Computed values

At the DFT (r2SCAN) level, the barium lead hafnium oxide BaPbHf<sub>2</sub>O<sub>6</sub> (space group #8) (remark: doubtful) shows a hole effective mass (harmonic mean over directions) of 1.684 m_0.

According to DFT (r2SCAN), the mercury zinc sulfide HgZn<sub>2</sub>S<sub>3</sub> (space group #156) ((0001)-plane biaxial strain: +1%) has a hole effective mass (harmonic mean over directions) of 0.444 m_0, a strain energy per atom of 1.587 meV per atom and an avg. in-plane stress (+ = tension) of 1.163 GPa.

At the DFT (r2SCAN) level, Mg3Cd2Zn3Se8 (space group Cmm2) shows a hole effective mass (harmonic mean over directions) of 0.401 m_0.

According to DFT (PBE), monoclinic Al5 As7 Ga1 In1 (space group #8) has a hole effective mass (harmonic mean over directions) of 0.184 m_0.

According to r2SCAN+rVV10, arsenic trisulfide (space group #12) (fixed As<sub>2</sub>Se<sub>3</sub> cell) has a hole effective mass (harmonic mean over directions) of 0.683 m_0.

At the DFT (LDA) level, wurtzite gallium arsenide ([11-20] axis strained uniaxially by -0.75%) shows a hole effective mass (harmonic mean over directions) of 0.081 m_0, a strain energy per atom of 0.490 meV per atom and a σ (uniaxial, tension positive) of -0.900 GPa. Experimentally, unstrained GaAs (F-43m) has a hole mass of 0.5 m_e (298 K).

According to DFT (r2SCAN), the zinc mercury sulfide Zn<sub>5</sub>HgS<sub>6</sub> (space group #156) has a hole effective mass (harmonic mean over directions) of 0.599 m_0.

At the PBEsol+D3(BJ) level, γ-copper(I) bromide (space group #216) shows a hole effective mass (harmonic mean over directions) of 0.370 m_0. In experiments on it, the hole mass is 1.4 m_e (weighted average).

At the DFT (LDA) level, the sodium cesium telluride NaCsTe (space group #129) (remark: doubtful) shows a hole effective mass (harmonic mean over directions) of 0.901 m_0.

According to DFT (LDA), Sn<sub>2</sub>S<sub>3</sub>Se (space group #8) has a hole effective mass (harmonic mean over directions) of 0.776 m_0.

According to DFT (r2SCAN), Ca<sub>2</sub>Br<sub>3</sub>Cl (space group #6) ([001] axis strained uniaxially by +1.2%) (remark: doubtful) has a hole effective mass (harmonic mean over directions) of 1.693 m_0.

At the DFT (PBEsol) level, Rb<sub>3</sub>Ge<sub>3</sub>Br<sub>2</sub>ClI<sub>6</sub> (space group #8) ((001)-plane biaxial strain: -1.5%) shows a hole effective mass (harmonic mean over directions) of 0.083 m_0, a strain energy per atom of 1.490 meV per atom and an avg. in-plane stress (+ = tension) of -0.396 GPa.

At the DFT (r2SCAN) level, Cu<sub>2</sub>PbGeS<sub>4</sub> (space group #82) ((001)-plane biaxial strain: -2.4%) shows a hole effective mass (harmonic mean over directions) of 0.843 m_0, a strain energy per atom of 4.681 meV per atom and an avg. in-plane stress (+ = tension) of -1.482 GPa.

At the DFT (PBE) level, In4SiGe3O14 (space group R-3m) (-1% uniaxial strain along [1-100]) (remark: doubtful) shows a hole effective mass (harmonic mean over directions) of 4.016 m_0.

According to DFT (PBE), yttrium niobate (space group #115) (remark: doubtful) has a hole effective mass (harmonic mean over directions) of 1.394 m_0.

According to DFT (LDA), a two-dimensional crystal of MoSeTe (+3.6% equibiaxial in-plane strain) has a hole effective mass (harmonic mean over directions) of 2.876 m_0.

According to DFT (PBE), BaCaTi2O6 (space group Amm2) (+2% biaxial strain in the (001) plane) has a hole effective mass (harmonic mean over directions) of 1.361 m_0, a strain energy per atom of 9.198 meV per atom and an avg. in-plane stress (+ = tension) of 5.903 GPa.

At the DFT (PBE) level, the scandium indium nitride ScInN<sub>2</sub> (space group #166) shows a hole effective mass (harmonic mean over directions) of 0.422 m_0, a Hill-averaged shear modulus G<sub>H</sub> of 100.3 GPa, an aggregate Young's modulus Y (VRH) of 253.5 GPa, a stiffness matrix element C11 of 357.0 GPa and a stiffness matrix element C12 of 103.6 GPa.

At the DFT (PBE) level, MgTiO3 (space group I4/mcm) (remark: doubtful) shows a hole effective mass (harmonic mean over directions) of 0.647 m_0.

At the GFN1-xTB (tight binding) level, GeSi<sub>5</sub>N<sub>8</sub> (space group #6) ((001)-plane biaxial strain: +1.5%) shows a hole effective mass (harmonic mean over directions) of 1.834 m_0, a strain energy per atom of 5.168 meV per atom and an avg. in-plane stress (+ = tension) of 4.687 GPa.

At the LDA (VWN) level, boron nitride (space group #187) (remark: doubtful) shows a hole effective mass (harmonic mean over directions) of 0.911 m_0.

According to PW91, the sodium mercury oxide Na<sub>2</sub>HgO<sub>2</sub> (space group #139) (+2.4% (001) biaxial strain, out-of-plane dimension fixed) (remark: doubtful) has a hole effective mass (harmonic mean over directions) of 1.988 m_0.

At the DFT (PBEsol) level, the scandium zinc indium carbide ScZnInC<sub>2</sub> (space group #115) (remark: doubtful: the gap is so narrow that the bands may be inverted) shows a hole effective mass (harmonic mean over directions) of 0.348 m_0.

At the DFT (PBEsol) level, the lithium tantalum oxide Li<sub>7</sub>TaO<sub>6</sub> (space group #146) ((0001)-plane biaxial strain: +1.5%) (remark: doubtful: the differences between the cells may be largely numerical noise or rounding) shows a hole effective mass (harmonic mean over directions) of 1.166 m_0.